According to PBEsol ΔSCF on r2SCAN+rVV10 geometries, a Fe atom (in C4FeO4; bonded to 4 C, and to N of the surface) of the adsorbed product of the step Fe(CO)5 → Fe(CO)4* + CO on (0001) face of beta-Si₃N₄ bearing 6.0 NH₂ and 6.0 NH species per square nanometre (coverage 0.67 per nm²) (remark: its lab check passed, but had no case like this; its calibration, in a metal, may not carry over; the product may have lower forms; less sure, as electrons probably drifted into a level that the hole pulls down; less sure for a transition metal in a compound) has a core-level Fe 2p3/2 binding energy (from the vacuum level of the adsorbate-free surface, calibrated to one measured line) of 713.01 eV.